thorium selenide (ThSe2) (#62)
functional: r2SCAN
ion-clamped dielectric constant: 9.79
frequency of the lowest-lying optical mode: 38 cm⁻¹
highest phonon frequency at Γ with the non-analytical term correction: 226 cm⁻¹
total hyperbolic bandwidth: 143 cm⁻¹
lowest polar phonon frequency: 58 cm⁻¹

PtPI (#216)
functional: HSE06
calculated energy gap: 1.3 eV

filled skutterudite LaFe4P12
functional: r2SCAN, quasi-harmonic to first order
αV/3 at 300 K (r2SCAN): 7.4 ppm/°C
mean linear CTE (300–1000 K, r2SCAN): 8.6 ppm/°C
thermodynamic Gruneisen parameter γth at T = 300 K from the r2SCAN meta-GGA: 1.41
r2SCAN thermal pressure coefficient at 300 K: 3.52 MPa/K

β-Li3VO4
functional: PBEsol's harmonic phonons, and in part a learned potential's expansion of a structure that it relaxed and DFT didn't
zero-point renormalization of the band gap: -945 meV
Eg(300 K) − Eg(static): -1138 meV
dE_g/dT near 300 K: -1.109 meV/K